Relaxed structures from a DFT study of the reaction SiH2Br2(g) → SiH2Br* + Br* (dissociative adsorption) at two neighbouring rebonded atoms at a step's foot (bare Si and bare Si) on otherwise H-covered Si(001)-2×1 with rebonded SB steps

They can include metastable forms and reference structures, such as a clean host or a free molecule. Learned potentials proposed many of the starting structures, and made any amorphous part.

A slab (Br2H92Si205), relaxed in r2SCAN+rVV10 with the first 128 atoms held:
299
Lattice="15.3748 0 0 0 30.7495 0 0 0 25" pbc="T T F"
H 1.922 0.789 6
H 5.766 0.789 6
H 9.609 0.789 6
H 13.453 0.789 6
H 1.922 3.055 6
H 5.766 3.055 6
H 9.609 3.055 6
H 13.453 3.055 6
H 1.922 4.633 6
H 5.766 4.633 6
H 9.609 4.633 6
H 13.453 4.633 6
H 1.922 6.899 6
H 5.766 6.899 6
H 9.609 6.899 6
H 13.453 6.899 6
H 1.922 8.476 6
H 5.766 8.476 6
H 9.609 8.476 6
H 13.453 8.476 6
H 1.922 10.742 6
H 5.766 10.742 6
H 9.609 10.742 6
H 13.453 10.742 6
H 1.922 12.32 6
H 5.766 12.32 6
H 9.609 12.32 6
H 13.453 12.32 6
H 1.922 14.586 6
H 5.766 14.586 6
H 9.609 14.586 6
H 13.453 14.586 6
H 1.922 16.164 6
H 5.766 16.164 6
H 9.609 16.164 6
H 13.453 16.164 6
H 1.922 18.43 6
H 5.766 18.43 6
H 9.609 18.43 6
H 13.453 18.43 6
H 1.922 20.007 6
H 5.766 20.007 6
H 9.609 20.007 6
H 13.453 20.007 6
H 1.922 22.273 6
H 5.766 22.273 6
H 9.609 22.273 6
H 13.453 22.273 6
H 1.922 23.851 6
H 5.766 23.851 6
H 9.609 23.851 6
H 13.453 23.851 6
H 1.922 26.117 6
H 5.766 26.117 6
H 9.609 26.117 6
H 13.453 26.117 6
H 1.922 27.695 6
H 5.766 27.695 6
H 9.609 27.695 6
H 13.453 27.695 6
H 1.922 29.961 6
H 5.766 29.961 6
H 9.609 29.961 6
H 13.453 29.961 6
Si 1.922 1.922 6.968
Si 5.766 1.922 6.968
Si 9.609 1.922 6.968
Si 13.453 1.922 6.968
Si 1.922 5.766 6.968
Si 5.766 5.766 6.968
Si 9.609 5.766 6.968
Si 13.453 5.766 6.968
Si 1.922 9.609 6.968
Si 5.766 9.609 6.968
Si 9.609 9.609 6.968
Si 13.453 9.609 6.968
Si 1.922 13.453 6.968
Si 5.766 13.453 6.968
Si 9.609 13.453 6.968
Si 13.453 13.453 6.968
Si 1.922 17.297 6.968
Si 5.766 17.297 6.968
Si 9.609 17.297 6.968
Si 13.453 17.297 6.968
Si 1.922 21.14 6.968
Si 5.766 21.14 6.968
Si 9.609 21.14 6.968
Si 13.453 21.14 6.968
Si 1.922 24.984 6.968
Si 5.766 24.984 6.968
Si 9.609 24.984 6.968
Si 13.453 24.984 6.968
Si 1.922 28.828 6.968
Si 5.766 28.828 6.968
Si 9.609 28.828 6.968
Si 13.453 28.828 6.968
Si 0 1.922 8.327
Si 3.844 1.922 8.327
Si 7.687 1.922 8.327
Si 11.531 1.922 8.327
Si 0 5.766 8.327
Si 3.844 5.766 8.327
Si 7.687 5.766 8.327
Si 11.531 5.766 8.327
Si 0 9.609 8.327
Si 3.844 9.609 8.327
Si 7.687 9.609 8.327
Si 11.531 9.609 8.327
Si 0 13.453 8.327
Si 3.844 13.453 8.327
Si 7.687 13.453 8.327
Si 11.531 13.453 8.327
Si 0 17.297 8.327
Si 3.844 17.297 8.327
Si 7.687 17.297 8.327
Si 11.531 17.297 8.327
Si 0 21.14 8.327
Si 3.844 21.14 8.327
Si 7.687 21.14 8.327
Si 11.531 21.14 8.327
Si 0 24.984 8.327
Si 3.844 24.984 8.327
Si 7.687 24.984 8.327
Si 11.531 24.984 8.327
Si 0 28.828 8.327
Si 3.844 28.828 8.327
Si 7.687 28.828 8.327
Si 11.531 28.828 8.327
Si 3.842 3.844 9.631
Si 7.685 3.843 9.629
Si 11.531 3.844 9.632
Si 15.372 3.845 9.632
Si 3.864 11.527 9.614
Si 7.673 11.525 9.617
Si 11.553 11.526 9.617
Si 15.361 11.528 9.612
Si 3.863 26.911 9.616
Si 7.668 26.91 9.616
Si 11.551 26.91 9.616
Si 15.355 26.911 9.616
Si 3.868 15.381 9.669
Si 7.66 15.381 9.667
Si 11.557 15.381 9.668
Si 15.352 15.381 9.667
Si 3.876 19.219 9.711
Si 7.654 19.219 9.711
Si 11.564 19.219 9.711
Si 15.342 19.219 9.711
Si 3.868 23.057 9.669
Si 7.662 23.057 9.669
Si 11.556 23.057 9.669
Si 15.35 23.057 9.669
Si 3.843 7.717 9.794
Si 7.687 7.718 9.797
Si 11.536 7.717 9.796
Si 15.37 7.717 9.797
Si -0.001 30.718 9.793
Si 3.845 30.719 9.794
Si 7.683 30.718 9.793
Si 11.533 30.718 9.794
Si 1.919 3.844 10.945
Si 5.764 3.843 10.945
Si 9.606 3.84 10.943
Si 1.925 11.498 10.869
Si 9.613 11.492 10.879
Si 9.607 15.386 10.949
Si 1.922 26.94 10.869
Si 9.609 26.939 10.869
Si 13.451 3.849 10.951
Si 5.769 11.584 10.954
Si 13.461 11.585 10.95
Si 1.923 15.382 10.953
Si 1.922 19.219 11.006
Si 9.609 19.22 11.006
Si 1.922 23.056 10.953
Si 9.609 23.056 10.952
Si 5.765 26.857 10.958
Si 13.453 26.857 10.957
Si 5.765 15.431 11.073
Si 13.456 15.433 11.07
Si 5.765 23.009 11.073
Si 13.453 23.01 11.073
Si 9.613 7.746 11.238
Si 1.92 7.756 11.236
Si 5.764 7.77 11.242
Si 5.765 19.22 11.174
Si 13.453 19.22 11.174
Si 1.921 30.68 11.234
Si 5.764 30.659 11.245
Si 9.606 30.675 11.23
Si 13.455 30.657 11.241
Si 13.451 7.774 11.253
Si 1.922 13.395 12.161
Si 9.602 13.4 12.156
Si 1.922 25.043 12.161
Si 9.609 25.043 12.161
Si 5.762 13.473 12.338
Si 13.461 13.475 12.331
Si 1.922 17.27 12.304
Si 9.609 17.271 12.304
Si 1.922 21.168 12.304
Si 9.609 21.169 12.304
Si 5.765 24.967 12.338
Si 13.453 24.967 12.338
Si 1.92 2.01 12.429
Si 5.764 2.003 12.427
Si 9.603 2.002 12.421
Si 13.455 1.999 12.421
Si 1.918 5.676 12.432
Si 5.764 5.681 12.431
Si 9.608 5.667 12.435
Si 13.445 5.684 12.448
Si 1.922 9.849 12.524
Si 9.617 9.835 12.54
Si 5.752 9.874 12.546
Si 13.459 9.887 12.546
Si 1.922 28.588 12.525
Si 9.608 28.587 12.524
Si 5.765 17.274 12.557
Si 13.454 17.275 12.556
Si 5.765 21.166 12.556
Si 13.453 21.166 12.556
Si 5.765 28.558 12.559
Si 13.453 28.558 12.558
Si 11.468 13.158 13.55
Si 3.843 2.638 13.642
Si 7.685 2.635 13.641
Si 11.529 2.616 13.63
Si 15.371 2.636 13.643
Si 3.842 5.049 13.644
Si 7.683 5.047 13.647
Si 11.523 5.02 13.65
Si 0.064 13.134 13.569
Si 3.78 13.133 13.57
Si 7.747 13.148 13.569
Si 0.062 25.304 13.567
Si 3.781 25.304 13.567
Si 7.749 25.304 13.567
Si 11.469 25.304 13.567
Si 15.371 5.048 13.651
Si 0.026 10.636 13.737
Si 3.819 10.635 13.74
Si 7.7 10.641 13.707
Si 11.517 10.663 13.731
Si 0.024 27.802 13.736
Si 3.82 27.802 13.736
Si 7.711 27.802 13.736
Si 11.507 27.803 13.735
Si 0.116 17.182 13.805
Si 3.728 17.181 13.805
Si 7.803 17.185 13.804
Si 11.416 17.187 13.803
Si 0.116 21.257 13.804
Si 3.728 21.257 13.804
Si 7.803 21.258 13.804
Si 11.416 21.259 13.803
Si 0.712 15.068 14.901
Si 3.132 15.068 14.902
Si 8.401 15.075 14.906
Si 10.821 15.076 14.901
Si 0.712 23.37 14.901
Si 3.132 23.37 14.901
Si 8.399 23.371 14.901
Si 10.819 23.372 14.901
H 3.843 2.11 15.039
H 7.687 2.105 15.037
H 11.527 2.086 15.026
H 15.372 2.105 15.038
H 3.843 5.574 15.042
H 7.685 5.571 15.045
Si 0.715 19.22 14.981
Si 3.129 19.219 14.981
Si 8.402 19.222 14.981
Si 10.817 19.223 14.981
H 11.494 5.493 15.061
H 0.006 5.568 15.051
H 0.048 10.145 15.145
H 3.811 10.139 15.147
H 0.039 28.293 15.146
H 3.804 28.293 15.146
H 7.727 28.293 15.146
H 11.491 28.294 15.145
Br 7.684 9.858 15.825
Si 11.928 10.071 15.947
Br 12.813 8.015 15.977
H 0.227 15.068 16.314
H 3.617 15.068 16.315
H 7.914 15.07 16.318
H 11.31 15.065 16.312
H 0.227 23.369 16.314
H 3.617 23.369 16.314
H 7.914 23.37 16.314
H 11.304 23.37 16.314
H 0.221 19.219 16.391
H 3.623 19.219 16.391
H 7.908 19.22 16.391
H 11.311 19.22 16.391
H 12.975 10.99 16.465
H 10.775 10.08 16.874

A slab (Br2H92Si205), relaxed in r2SCAN+rVV10 with the first 128 atoms held:
299
Lattice="15.3748 0 0 0 30.7495 0 0 0 27.5" pbc="T T F"
H 1.922 0.789 6
H 5.766 0.789 6
H 9.609 0.789 6
H 13.453 0.789 6
H 1.922 3.055 6
H 5.766 3.055 6
H 9.609 3.055 6
H 13.453 3.055 6
H 1.922 4.633 6
H 5.766 4.633 6
H 9.609 4.633 6
H 13.453 4.633 6
H 1.922 6.899 6
H 5.766 6.899 6
H 9.609 6.899 6
H 13.453 6.899 6
H 1.922 8.476 6
H 5.766 8.476 6
H 9.609 8.476 6
H 13.453 8.476 6
H 1.922 10.742 6
H 5.766 10.742 6
H 9.609 10.742 6
H 13.453 10.742 6
H 1.922 12.32 6
H 5.766 12.32 6
H 9.609 12.32 6
H 13.453 12.32 6
H 1.922 14.586 6
H 5.766 14.586 6
H 9.609 14.586 6
H 13.453 14.586 6
H 1.922 16.164 6
H 5.766 16.164 6
H 9.609 16.164 6
H 13.453 16.164 6
H 1.922 18.43 6
H 5.766 18.43 6
H 9.609 18.43 6
H 13.453 18.43 6
H 1.922 20.007 6
H 5.766 20.007 6
H 9.609 20.007 6
H 13.453 20.007 6
H 1.922 22.273 6
H 5.766 22.273 6
H 9.609 22.273 6
H 13.453 22.273 6
H 1.922 23.851 6
H 5.766 23.851 6
H 9.609 23.851 6
H 13.453 23.851 6
H 1.922 26.117 6
H 5.766 26.117 6
H 9.609 26.117 6
H 13.453 26.117 6
H 1.922 27.695 6
H 5.766 27.695 6
H 9.609 27.695 6
H 13.453 27.695 6
H 1.922 29.961 6
H 5.766 29.961 6
H 9.609 29.961 6
H 13.453 29.961 6
Si 1.922 1.922 6.968
Si 5.766 1.922 6.968
Si 9.609 1.922 6.968
Si 13.453 1.922 6.968
Si 1.922 5.766 6.968
Si 5.766 5.766 6.968
Si 9.609 5.766 6.968
Si 13.453 5.766 6.968
Si 1.922 9.609 6.968
Si 5.766 9.609 6.968
Si 9.609 9.609 6.968
Si 13.453 9.609 6.968
Si 1.922 13.453 6.968
Si 5.766 13.453 6.968
Si 9.609 13.453 6.968
Si 13.453 13.453 6.968
Si 1.922 17.297 6.968
Si 5.766 17.297 6.968
Si 9.609 17.297 6.968
Si 13.453 17.297 6.968
Si 1.922 21.14 6.968
Si 5.766 21.14 6.968
Si 9.609 21.14 6.968
Si 13.453 21.14 6.968
Si 1.922 24.984 6.968
Si 5.766 24.984 6.968
Si 9.609 24.984 6.968
Si 13.453 24.984 6.968
Si 1.922 28.828 6.968
Si 5.766 28.828 6.968
Si 9.609 28.828 6.968
Si 13.453 28.828 6.968
Si 0 1.922 8.327
Si 3.844 1.922 8.327
Si 7.687 1.922 8.327
Si 11.531 1.922 8.327
Si 0 5.766 8.327
Si 3.844 5.766 8.327
Si 7.687 5.766 8.327
Si 11.531 5.766 8.327
Si 0 9.609 8.327
Si 3.844 9.609 8.327
Si 7.687 9.609 8.327
Si 11.531 9.609 8.327
Si 0 13.453 8.327
Si 3.844 13.453 8.327
Si 7.687 13.453 8.327
Si 11.531 13.453 8.327
Si 0 17.297 8.327
Si 3.844 17.297 8.327
Si 7.687 17.297 8.327
Si 11.531 17.297 8.327
Si 0 21.14 8.327
Si 3.844 21.14 8.327
Si 7.687 21.14 8.327
Si 11.531 21.14 8.327
Si 0 24.984 8.327
Si 3.844 24.984 8.327
Si 7.687 24.984 8.327
Si 11.531 24.984 8.327
Si 0 28.828 8.327
Si 3.844 28.828 8.327
Si 7.687 28.828 8.327
Si 11.531 28.828 8.327
Si 0 3.844 9.63
Si 3.842 3.843 9.629
Si 7.688 3.844 9.63
Si 11.531 3.844 9.63
Si 3.862 11.527 9.614
Si 7.671 11.525 9.62
Si 11.55 11.525 9.619
Si 15.357 11.527 9.613
Si 3.863 26.911 9.616
Si 7.668 26.911 9.616
Si 11.551 26.911 9.616
Si 15.355 26.911 9.616
Si 3.868 15.381 9.668
Si 7.662 15.381 9.669
Si 11.557 15.381 9.669
Si 15.351 15.381 9.668
Si 3.877 19.218 9.711
Si 7.654 19.218 9.711
Si 11.564 19.219 9.711
Si 15.342 19.218 9.711
Si 3.869 23.056 9.669
Si 7.663 23.057 9.669
Si 11.556 23.057 9.669
Si 15.35 23.057 9.669
Si -0.001 7.717 9.793
Si 3.843 7.717 9.792
Si 7.686 7.717 9.793
Si 11.534 7.717 9.793
Si 3.845 30.719 9.794
Si 7.685 30.719 9.795
Si 11.533 30.719 9.795
Si 15.372 30.719 9.795
Si 1.921 3.843 10.945
Si 5.764 3.841 10.943
Si 9.609 3.844 10.946
Si 13.452 3.843 10.945
Si 1.922 11.497 10.868
Si 9.611 11.496 10.884
Si 1.922 26.94 10.869
Si 9.609 26.94 10.869
Si 5.766 11.58 10.956
Si 13.454 11.58 10.956
Si 1.922 15.38 10.954
Si 9.609 15.387 10.951
Si 1.922 19.218 11.006
Si 9.609 19.22 11.006
Si 1.922 23.056 10.953
Si 9.609 23.057 10.953
Si 5.765 26.857 10.958
Si 13.453 26.857 10.958
Si 5.764 15.429 11.073
Si 13.455 15.43 11.072
Si 5.766 23.009 11.073
Si 13.453 23.009 11.073
Si 1.921 7.757 11.234
Si 5.764 7.774 11.238
Si 9.61 7.752 11.232
Si 13.454 7.775 11.241
Si 5.766 19.218 11.174
Si 13.453 19.219 11.174
Si 1.922 30.679 11.234
Si 5.765 30.658 11.245
Si 9.609 30.679 11.235
Si 13.453 30.659 11.246
Si 1.922 13.392 12.161
Si 9.61 13.403 12.161
Si 1.922 25.043 12.161
Si 9.609 25.044 12.161
Si 5.76 13.471 12.337
Si 13.459 13.471 12.336
Si 1.922 17.269 12.304
Si 9.61 17.272 12.305
Si 1.922 21.168 12.304
Si 9.609 21.169 12.304
Si 5.766 24.967 12.338
Si 13.453 24.967 12.338
Si 1.921 2.01 12.429
Si 5.764 2.002 12.426
Si 9.61 2.01 12.43
Si 13.452 2.004 12.428
Si 1.921 5.677 12.429
Si 5.761 5.683 12.422
Si 9.611 5.677 12.432
Si 13.452 5.683 12.426
Si 1.921 9.848 12.523
Si 9.616 9.829 12.536
Si 5.758 9.869 12.549
Si 1.922 28.588 12.525
Si 9.609 28.588 12.525
Si 13.459 9.871 12.551
Si 5.765 17.273 12.557
Si 13.454 17.273 12.556
Si 5.766 21.165 12.556
Si 13.453 21.165 12.556
Si 5.765 28.557 12.559
Si 13.453 28.558 12.559
Si 3.845 2.638 13.642
Si 7.685 2.636 13.642
Si 11.533 2.64 13.645
Si 15.373 2.638 13.642
Si 3.844 5.049 13.642
Si 7.681 5.046 13.634
Si 15.372 5.049 13.643
Si 11.534 5.051 13.647
Si 0.064 13.131 13.568
Si 3.78 13.131 13.569
Si 7.748 13.15 13.56
Si 11.473 13.148 13.56
Si 0.062 25.303 13.567
Si 3.781 25.303 13.567
Si 7.75 25.304 13.567
Si 11.469 25.304 13.567
Si 0.024 10.631 13.734
Si 3.819 10.631 13.734
Si 11.518 10.649 13.695
Si 7.704 10.65 13.679
Si 0.024 27.802 13.737
Si 3.82 27.802 13.737
Si 7.711 27.802 13.737
Si 11.507 27.802 13.737
Si 0.116 17.18 13.805
Si 3.728 17.18 13.805
Si 7.803 17.183 13.804
Si 11.416 17.183 13.805
Si 0.116 21.256 13.804
Si 3.728 21.256 13.804
Si 7.803 21.258 13.804
Si 11.416 21.258 13.804
H 9.554 7.871 14.897
Si 0.712 15.066 14.901
Si 3.132 15.066 14.901
Si 8.4 15.072 14.905
Si 10.821 15.071 14.904
Si 0.712 23.369 14.9
Si 3.132 23.369 14.901
Si 8.399 23.371 14.901
Si 10.82 23.371 14.901
H -0.001 2.112 15.04
H 3.844 2.112 15.04
H 7.685 2.115 15.041
H 11.532 2.112 15.042
H 3.848 5.577 15.039
H 7.671 5.569 15.034
H 11.536 5.58 15.043
H 15.373 5.576 15.04
Si 0.715 19.218 14.981
Si 3.129 19.218 14.981
Si 8.402 19.221 14.981
Si 10.817 19.221 14.981
H 0.038 10.138 15.143
H 3.808 10.137 15.142
H 0.04 28.293 15.146
H 3.804 28.293 15.146
H 7.727 28.293 15.146
H 11.492 28.294 15.146
H 7.411 8.213 16.06
Si 8.879 8.153 16.181
H 0.227 15.066 16.314
H 3.617 15.066 16.314
H 7.912 15.07 16.317
H 11.308 15.069 16.316
H 0.227 23.369 16.314
H 3.616 23.369 16.314
H 7.915 23.37 16.314
H 11.304 23.37 16.314
H 0.221 19.218 16.391
H 3.623 19.219 16.391
H 7.909 19.22 16.391
H 11.31 19.22 16.391
Br 9.612 10.099 16.943
Br 9.418 6.556 17.607

A slab (Br2H92Si205), relaxed in r2SCAN+rVV10 with the first 128 atoms held:
299
Lattice="15.3748 0 0 0 30.7495 0 0 0 27.5" pbc="T T F"
H 1.922 0.789 6
H 5.766 0.789 6
H 9.609 0.789 6
H 13.453 0.789 6
H 1.922 3.055 6
H 5.766 3.055 6
H 9.609 3.055 6
H 13.453 3.055 6
H 1.922 4.633 6
H 5.766 4.633 6
H 9.609 4.633 6
H 13.453 4.633 6
H 1.922 6.899 6
H 5.766 6.899 6
H 9.609 6.899 6
H 13.453 6.899 6
H 1.922 8.476 6
H 5.766 8.476 6
H 9.609 8.476 6
H 13.453 8.476 6
H 1.922 10.742 6
H 5.766 10.742 6
H 9.609 10.742 6
H 13.453 10.742 6
H 1.922 12.32 6
H 5.766 12.32 6
H 9.609 12.32 6
H 13.453 12.32 6
H 1.922 14.586 6
H 5.766 14.586 6
H 9.609 14.586 6
H 13.453 14.586 6
H 1.922 16.164 6
H 5.766 16.164 6
H 9.609 16.164 6
H 13.453 16.164 6
H 1.922 18.43 6
H 5.766 18.43 6
H 9.609 18.43 6
H 13.453 18.43 6
H 1.922 20.007 6
H 5.766 20.007 6
H 9.609 20.007 6
H 13.453 20.007 6
H 1.922 22.273 6
H 5.766 22.273 6
H 9.609 22.273 6
H 13.453 22.273 6
H 1.922 23.851 6
H 5.766 23.851 6
H 9.609 23.851 6
H 13.453 23.851 6
H 1.922 26.117 6
H 5.766 26.117 6
H 9.609 26.117 6
H 13.453 26.117 6
H 1.922 27.695 6
H 5.766 27.695 6
H 9.609 27.695 6
H 13.453 27.695 6
H 1.922 29.961 6
H 5.766 29.961 6
H 9.609 29.961 6
H 13.453 29.961 6
Si 1.922 1.922 6.968
Si 5.766 1.922 6.968
Si 9.609 1.922 6.968
Si 13.453 1.922 6.968
Si 1.922 5.766 6.968
Si 5.766 5.766 6.968
Si 9.609 5.766 6.968
Si 13.453 5.766 6.968
Si 1.922 9.609 6.968
Si 5.766 9.609 6.968
Si 9.609 9.609 6.968
Si 13.453 9.609 6.968
Si 1.922 13.453 6.968
Si 5.766 13.453 6.968
Si 9.609 13.453 6.968
Si 13.453 13.453 6.968
Si 1.922 17.297 6.968
Si 5.766 17.297 6.968
Si 9.609 17.297 6.968
Si 13.453 17.297 6.968
Si 1.922 21.14 6.968
Si 5.766 21.14 6.968
Si 9.609 21.14 6.968
Si 13.453 21.14 6.968
Si 1.922 24.984 6.968
Si 5.766 24.984 6.968
Si 9.609 24.984 6.968
Si 13.453 24.984 6.968
Si 1.922 28.828 6.968
Si 5.766 28.828 6.968
Si 9.609 28.828 6.968
Si 13.453 28.828 6.968
Si 0 1.922 8.327
Si 3.844 1.922 8.327
Si 7.687 1.922 8.327
Si 11.531 1.922 8.327
Si 0 5.766 8.327
Si 3.844 5.766 8.327
Si 7.687 5.766 8.327
Si 11.531 5.766 8.327
Si 0 9.609 8.327
Si 3.844 9.609 8.327
Si 7.687 9.609 8.327
Si 11.531 9.609 8.327
Si 0 13.453 8.327
Si 3.844 13.453 8.327
Si 7.687 13.453 8.327
Si 11.531 13.453 8.327
Si 0 17.297 8.327
Si 3.844 17.297 8.327
Si 7.687 17.297 8.327
Si 11.531 17.297 8.327
Si 0 21.14 8.327
Si 3.844 21.14 8.327
Si 7.687 21.14 8.327
Si 11.531 21.14 8.327
Si 0 24.984 8.327
Si 3.844 24.984 8.327
Si 7.687 24.984 8.327
Si 11.531 24.984 8.327
Si 0 28.828 8.327
Si 3.844 28.828 8.327
Si 7.687 28.828 8.327
Si 11.531 28.828 8.327
Si 0.001 3.844 9.63
Si 3.845 3.844 9.629
Si 7.686 3.844 9.629
Si 11.529 3.844 9.63
Si 3.876 11.526 9.62
Si 7.657 11.527 9.617
Si 11.54 11.528 9.613
Si 15.363 11.524 9.618
Si 3.863 26.911 9.615
Si 7.668 26.911 9.616
Si 11.551 26.911 9.616
Si 15.355 26.911 9.616
Si 3.872 15.38 9.668
Si 7.659 15.381 9.669
Si 11.554 15.381 9.667
Si 15.355 15.381 9.668
Si 3.877 19.218 9.71
Si 7.654 19.219 9.71
Si 11.563 19.218 9.711
Si 15.342 19.218 9.711
Si 3.868 23.056 9.668
Si 7.662 23.057 9.668
Si 11.556 23.056 9.669
Si 15.35 23.056 9.669
Si 0.007 7.716 9.79
Si 3.855 7.72 9.8
Si 7.675 7.715 9.793
Si 11.524 7.718 9.791
Si 3.846 30.719 9.794
Si 7.685 30.719 9.794
Si 11.533 30.719 9.795
Si 15.373 30.719 9.795
Si 1.923 3.844 10.944
Si 5.766 3.847 10.946
Si 9.608 3.846 10.944
Si 13.453 3.84 10.943
Si 1.931 11.495 10.87
Si 9.602 11.504 10.87
Si 9.608 15.385 10.95
Si 1.922 26.94 10.869
Si 9.609 26.94 10.869
Si 5.771 11.56 10.98
Si 13.445 11.587 10.951
Si 1.926 15.379 10.954
Si 1.922 19.217 11.006
Si 9.608 19.22 11.006
Si 1.922 23.056 10.953
Si 9.609 23.057 10.953
Si 5.765 26.857 10.958
Si 13.453 26.857 10.958
Si 5.766 15.417 11.077
Si 13.454 15.436 11.066
Si 5.765 23.009 11.073
Si 13.453 23.009 11.073
Si 1.926 7.758 11.234
Si 9.6 7.762 11.226
Si 13.453 7.756 11.224
Si 5.765 19.216 11.174
Si 13.452 19.219 11.174
Si 1.922 30.679 11.234
Si 5.766 30.66 11.245
Si 9.609 30.68 11.235
Si 13.453 30.659 11.246
Si 5.769 7.802 11.264
Si 1.934 13.391 12.163
Si 9.578 13.403 12.161
Si 1.922 25.043 12.161
Si 9.609 25.044 12.161
Si 5.782 13.46 12.343
Si 13.468 13.479 12.331
Si 1.924 17.268 12.304
Si 9.604 17.271 12.304
Si 1.922 21.167 12.304
Si 9.608 21.169 12.304
Si 5.766 24.966 12.337
Si 13.453 24.966 12.338
Si 1.923 2.01 12.429
Si 5.766 2.005 12.426
Si 9.608 2.012 12.429
Si 13.453 2.003 12.428
Si 1.925 5.678 12.428
Si 5.767 5.693 12.421
Si 9.603 5.683 12.425
Si 13.454 5.678 12.427
Si 1.937 9.848 12.528
Si 9.457 9.844 12.519
Si 13.484 9.849 12.539
Si 1.922 28.588 12.525
Si 9.609 28.589 12.525
Si 5.85 9.89 12.609
Si 5.766 17.269 12.552
Si 13.454 17.273 12.558
Si 5.765 21.164 12.554
Si 13.453 21.165 12.556
Si 5.765 28.558 12.559
Si 13.453 28.557 12.56
Si 11.452 10.692 13.446
Si 11.466 13.191 13.535
Si -0.001 2.637 13.642
Si 3.846 2.64 13.642
Si 7.685 2.641 13.642
Si 11.531 2.641 13.641
Si 0.002 5.048 13.641
Si 3.85 5.051 13.64
Si 7.682 5.053 13.641
Si 11.528 5.053 13.637
Si 0.071 13.14 13.567
Si 3.794 13.121 13.569
Si 7.747 13.075 13.588
Si 0.062 25.303 13.567
Si 3.781 25.303 13.567
Si 7.749 25.304 13.567
Si 11.468 25.303 13.567
Si 0.034 10.645 13.737
Si 3.851 10.616 13.735
Si 0.024 27.802 13.737
Si 3.82 27.802 13.736
Si 7.711 27.802 13.736
Si 11.507 27.802 13.737
Si 0.118 17.181 13.804
Si 3.731 17.178 13.803
Si 7.799 17.179 13.806
Si 11.412 17.187 13.801
Si 0.116 21.256 13.804
Si 3.729 21.255 13.803
Si 7.802 21.257 13.804
Si 11.415 21.257 13.803
Si 7.716 10.532 14.05
Si 8.371 15.048 14.879
Si 0.719 15.071 14.903
Si 3.141 15.06 14.897
Si 10.792 15.086 14.91
Si 0.712 23.369 14.901
Si 3.133 23.369 14.9
Si 8.398 23.37 14.9
Si 10.819 23.37 14.901
H -0.001 2.113 15.04
H 3.845 2.114 15.039
H 7.687 2.113 15.039
H 11.531 2.12 15.041
H 3.845 5.576 15.038
H 7.688 5.578 15.039
H 11.532 5.582 15.035
H 15.372 5.576 15.038
Si 0.716 19.219 14.981
Si 3.131 19.216 14.979
Si 8.398 19.218 14.979
Si 10.812 19.222 14.982
H 0.016 10.144 15.144
H 0.04 28.293 15.146
H 3.804 28.293 15.146
H 7.727 28.293 15.146
H 11.491 28.293 15.146
H 3.795 10.144 15.152
H 9.459 12.162 15.796
Br 11.334 9.769 15.875
H 0.231 15.066 16.315
H 3.618 15.068 16.313
H 7.911 15.065 16.303
H 11.297 15.056 16.315
H 0.228 23.369 16.314
H 3.616 23.369 16.314
H 7.914 23.37 16.314
H 11.303 23.37 16.314
H 0.223 19.218 16.391
H 3.623 19.218 16.39
H 7.906 19.221 16.39
H 11.308 19.219 16.391
Si 9.735 11.129 16.806
H 8.676 10.241 17.294
Br 10.719 12.116 18.523
